Simulation summary

Ni$_{3}$Al [Pm$\bar{3}$m], site-exchange disorder, LRO parameter S = 0.49 (S = 1 ordered, S = 0 random), ferromagnetic starting moments, static lattice, direction-averaged
functional: LDA + Kubo-Greenwood on PBEsol geometries
remark: not checked against measurements; spin-orbit coupling, which is left out, would probably raise it; any ferromagnetism of this host is weak, and may not be real
spin-up residual resistivity (spin parallel to the initial moments): 130 μΩ·cm
single-spin-channel residual resistivity ρ$_{0}$ (spin antiparallel to the initial magnetisation): 130 μΩ·cm

VSi$_{2}$ [P6$_{2}$22], site-exchange disorder, LRO parameter S = 0.50 (S = 1 ordered, S = 0 random), ferromagnetic starting moments, static lattice, direction-averaged
functional: PBEsol + Kubo-Greenwood
remark: not checked against measurements; the host has few or slow carriers, so it may be off severalfold; the lattice partly rebuilt itself on relaxing; a cell changed shape, which a film might not allow
spin-up residual resistivity (spin parallel to the initial moments): 390 μΩ·cm
single-spin-channel residual resistivity ρ$_{0}$ (spin antiparallel to the initial magnetisation): 390 μΩ·cm

Al3Ti [I4/mmm], randomly placed Ti atoms on Al sites, D022 structure, 6.2 per 100 lattice sites, or 8% of the Al sites, begun with parallel moments, atoms at rest, averaged over directions
functional: LDA + Kubo-Greenwood on PBEsol geometries
remark: relaxed without spin
spin-up residual resistivity (spin parallel to the initial moments): 280 μΩ·cm
single-spin-channel residual resistivity ρ$_{0}$ (spin antiparallel to the initial magnetisation): 280 μΩ·cm

CoAl [Pm-3m], randomly placed interstitial O atoms, 2.8 per 100 lattice sites, begun with parallel moments, atoms at rest, averaged over directions
functional: LDA + Kubo-Greenwood on PBEsol geometries
remark: not checked against measurements; the interstitials may not be on their most stable site; another site could change it twofold or more
spin-up residual resistivity (spin parallel to the initial moments): 190 μΩ·cm
single-spin-channel residual resistivity ρ$_{0}$ (spin antiparallel to the initial magnetisation): 190 μΩ·cm